Simulation summary

Within r2SCAN, the (001) surface plane of marcasite-type RuAs₂ in Pnnm is found to have a specific surface energy of 1.56 J/m².
Within r2SCAN+rVV10, the (11-2) surface of Ag3Sb4Te8 in C2/m is found to have a specific surface energy of 0.41 J/m².
Within r2SCAN+rVV10, the (101) surface plane of Br3 In1 Mg1 in Pnma is found to have a specific surface energy of 0.24 J/m².
The (151) surface plane of La2 N1 Tl1 in Cmcm was studied in r2SCAN, where its specific surface energy equals 0.82 J/m².
Within r2SCAN+rVV10, the (101̄1) surface plane of Ag1 Sc1 Se2 in P3̄m1 is found to have a specific surface energy of 0.58 J/m².
The (310) surface plane of tetragonal SmVO₄ in I4₁/amd was studied in r2SCAN, where its specific surface energy equals 0.78 J/m².
The (21̄1̄3) surface plane of Sb1 Ti8 in R3̄ was studied in r2SCAN, where its specific surface energy equals 1.74 J/m².
The (111) surface plane of face-centered cubic Ni (without spin polarization) was studied in r2SCAN, where its specific surface energy equals 2.30 J/m². Measurements on Ni (fcc, Fm-3m) find a mean surface energy of 2.27 J/m² (value for 0 K).
Within r2SCAN, the (112̄4) surface plane of Au1 P1 Sr1 in P6₃/mmc is found to have a specific surface energy of 0.74 J/m².
Within r2SCAN, the (100) surface plane of Co1 Ga1 Ge1 in P2₁/m (without spin polarization) is found to have a specific surface energy of 0.81 J/m².
Within r2SCAN, the (210) surface plane of Ba1 O3 Ta1 in Pm3̄m is found to have a specific surface energy of 1.32 J/m².
Within r2SCAN, the (001) surface plane of Mg3 O6 W1 in P2₁/c is found to have a specific surface energy of 1.31 J/m².
The (22-43) surface of CrGe2 in P6222 (no spin) was studied in PBEsol, where its specific surface energy equals 1.35 J/m².
The (10-2) surface of Li3Bi3Si2O10 in Pc was studied in r2SCAN, where its specific surface energy equals 0.66 J/m².
Within r2SCAN, the (021) surface plane of Ca1 Cd2 Hg1 in Cmcm is found to have a specific surface energy of 0.67 J/m².
The (010) surface plane of As2 Rb2 Si1 in Ibam was studied in r2SCAN, where its specific surface energy equals 0.18 J/m².